DFT results

Sb5 Sr8 Te1 in I4̄, barium substituting for strontium (BaSr) (site 1 of 2), substituted fraction x = 1/16 by DFT-LDA (remark: doubtful: it includes the strain energy of another functional's geometry) -> ΔE_sub 0.1 eV
MoCuAl4 in I4/mmm, Cd substituting for Al, 1 in 16 by r2SCAN meta-GGA -> ΔE_sub 0.9 eV
Cd3 Mg3 S2 Te4 in P1, antimony substituting for tellurium (SbTe) (site 3 of 4), substituted fraction x = 1/12 by SOGGA (remark: doubtful: it includes the strain energy of another functional's geometry) -> ΔE_sub 1.8 eV
Sc2 Se1 in P6₃/mmc, sulfur substituting for selenium (SSe), substituted fraction x = 1/8 by rVV10 (remark: doubtful: it includes the strain energy of another functional's geometry) -> ΔE_sub -0.8 eV
Al3 Ru2 in I4/mmm, silver substituting for ruthenium (AgRu), substituted fraction x = 1/10 by MACE-MPA-0 (machine-learned potential) -> ΔE_sub 1.6 eV
Hg1 Se4 Zn3 in P3m1, silver substituting for mercury (AgHg), substituted fraction x = 1/4 by PBEsol+D3 (remark: doubtful: it includes the strain energy of another functional's geometry) -> ΔE_sub 0.5 eV
Br5 Cs1 Mg1 Rb2 in Immm, calcium substituting for rubidium (CaRb), substituted fraction x = 1/8 by MACE-MPA-0 (machine-learned potential) -> ΔE_sub -0.3 eV
Mg4Zn4S5Te3 in P3m1, Bi substituting for Te (site 3 of 3), 1 in 9 by DFT (PBEsol) (remark: doubtful) -> ΔE_sub 2.1 eV